Formula  Symmetry  Case  Functional  Remark  Result
GeTiO<sub>3</sub>  Amm2  -  GW (G₀W₀@PBE)  -  theoretical VBM–CBM gap 3.47 eV
Ir<sub>2</sub>ZrSi<sub>2</sub>  I4/mmm  -  DFT-r2SCAN  -  frequency of the lowest Γ-point optical mode (negative values denote imaginary frequencies) 103.3 cm⁻¹
Sn<sub>2</sub>GaLu  P4/nmm  -  DFT-HSE06  -  cell volume per atom 23.1 Å³/atom
VPdCoNi  Pmmm  -  DFT (LDA)  -  transverse acoustic velocity v<sub>T</sub> in polycrystalline form 3.614 km s⁻¹; Θ<sub>D</sub> (elastic) 532.4 K
Ru<sub>2</sub>La<sub>3</sub>Ge<sub>3</sub>  C2/m  (010) in-plane biaxial strain of +2%  r²SCAN+D3(BJ)  -  density of states N(E) averaged over approximately E<sub>F</sub> ± 0.2 eV 0.474 states/eV per atom; energy relative to the unstrained structure 7.785 meV per atom; ⟨σ<sub>∥</sub>⟩ (tension positive) 2.566 GPa
ScRb<sub>2</sub>SbSe<sub>4</sub>  P2/m  -  SevenNet-0 (machine-learned potential)  -  arithmetic mean of the Voigt and Reuss shear moduli 14.65 GPa; aggregate Young's modulus Y (VRH) 38.04 GPa; Poisson's ratio (Hill) 0.298; aggregate compressional wave velocity V<sub>P</sub> 3.372 km s⁻¹; transverse acoustic velocity v<sub>T</sub> in polycrystalline form 1.807 km s⁻¹; Θ<sub>D</sub> (elastic) 192.8 K
Zn2Bi2O7  C2/m  -  DFT-PBEsol  -  formation energy from the elements -0.91 eV/atom
W<sub>2</sub>Ti  P6<sub>3</sub>/mmc  -  DFT (LDA)  -  density of states N(E) averaged over approximately E<sub>F</sub> ± 0.4 eV 0.601 states/eV per atom
NbW4Mo5  P4/mmm  -1% uniaxial strain along [001]  DFT-PBEsol  -  cell volume per atom 15.6 Å³/atom
La2PdNiSn2  P-6m2  -  DFT-PBEsol  -  compression modulus 75 GPa
C4H12I4N2  P-1  at 3 GPa  TASK  -  hole eff. mass (directional harmonic avg.) 1.213 m_e
PbKGeO<sub>3</sub>F  P-6m2  -  AM05  doubtful: it includes the strain energy of another functional's geometry  formation energy from the elements -1.53 eV/atom